| Compound | Case | Theory | Remark | ¹⁷O quadrupolar coupling constant C_Q [MHz] | EFG asymmetry parameter η |
|---|---|---|---|---|---|
| amorphous In-Ga-Zn oxide (In:Ga:Zn = 1:1:4) | O atom (bonded to 2 Ga and 1 Zn at 1.84 to 2.00 Å), defect-free, quenched sample 5 | r²SCAN | such values missed their lab check; a learned potential made the glass | 4.42 | 0.46 |